DFT results

We ran DFT (PBE) on a Va<sub>Zn</sub><sup>0</sup> center in MgZnO<sub>2</sub> (space group R-3m, no. 166) (28-atom supercell under -1.6% (0001) biaxial strain ({111} of the parent cubic lattice), pure-element chemical potentials) and found that its E<sub>f</sub> is 4.59 eV.
We ran PET-OMat-S (machine-learned potential) on neutral S_{Ge} (next to 2 S and 4 Se) in a sheet of Ge2TeSSe2 (36 atoms per supercell, pure elements as reference) and found that its E<sub>f</sub> is 1.71 eV.
When a neutral Ga vacancy (site 2 of 3) in Ga3AlAsSb3 (space group R3m) (under -1.5% of biaxial strain in the (0001) plane (on the ordered crystal's own axes), 32-atom cell, from the pure elements) is calculated with PET-MAD-S 1.6 (machine-learned potential), the E<sub>f</sub> is 2.00 eV.
When a Cd<sub>i</sub><sup>0</sup> center in Cd<sub>2</sub>I<sub>3</sub>Cl (space group R-3m, no. 166) (24-atom supercell, referenced to the pure elements) is calculated with MACE-MPA-0+D3(BJ) (machine-learned potential), the E<sub>f</sub> is 1.00 eV.
We ran DFT (PBEsol) on a Li<sub>Na</sub><sup>0</sup> center in NaLiY<sub>2</sub>O<sub>4</sub> (space group P2<sub>1</sub>, no. 4) (32-atom supercell, referenced to the pure elements) and found that its E<sub>f</sub> is -0.62 eV.
We ran DFT (PBEsol) on a Va<sub>Se</sub><sup>0</sup> center in ullmannite-type PdSbSe (24-atom supercell, referenced to the pure elements) and found that its E<sub>f</sub> is 1.92 eV.
We ran EAM (force field) on an Al<sub>i</sub><sup>0</sup> center in dhcp Al (48-atom supercell, referenced to the pure elements) and found that its E<sub>f</sub> is 2.43 eV.
When a neutral Li-on-Co antisite (site 1 of 2) in LiCo2 (space group P63/mmc) (36-atom cell, Li-rich) is calculated with PET-OMat-S (machine-learned potential), the E<sub>f</sub> is 0.67 eV.
We ran DFT (PBEsol) on a Va<sub>La</sub><sup>0</sup> center in KLaC<sub>4</sub> (space group C2, no. 5) (24-atom supercell, referenced to the pure elements) and found that its E<sub>f</sub> is 5.77 eV.
When a neutral Cd vacancy in Na2SrCdSb2 (space group Pmc21) (24-atom cell, from the pure elements) is calculated with DFT (PBEsol), the E<sub>f</sub> is 1.78 eV.
We ran DFT (PBEsol) on a Va<sub>Si</sub><sup>0</sup> center (site 2 of 2) in TiSi<sub>3</sub>C<sub>4</sub> (space group Pmm2, no. 25) (32-atom supercell, referenced to the pure elements) (remark: doubtful) and found that its E<sub>f</sub> is 7.45 eV.
When a Va<sub>Se</sub><sup>0</sup> center (site 2 of 5) in W<sub>2</sub>Mo<sub>2</sub>S<sub>3</sub>Se<sub>5</sub> (space group Pm, no. 6) (24-atom supercell, referenced to the pure elements) is calculated with PBE+D3(BJ), the E<sub>f</sub> is 3.05 eV.
When an In<sub>As</sub><sup>0</sup> center in ZB InAs (32-atom cell, As-rich growth conditions) is calculated with DFT (PBE), the E<sub>f</sub> is 2.63 eV.
When a neutral O interstitial in Sn2GeSiO8 (space group Cmm2) (24-atom cell, from the pure elements) is calculated with DFT-LDA, the E<sub>f</sub> is 2.48 eV.
We ran r2SCAN meta-GGA on a Cd<sub>S</sub><sup>0</sup> center in CdZnS<sub>2</sub> (space group P-4m2, no. 115) (32-atom supercell, referenced to the pure elements) and found that its E<sub>f</sub> is 4.37 eV.
When a neutral Al-on-In antisite in InAl3O6 (space group R3) (40-atom cell, from the pure elements) is calculated with PBE+D3(BJ) (remark: doubtful: it includes the strain energy of another functional's geometry), the E<sub>f</sub> is -3.61 eV.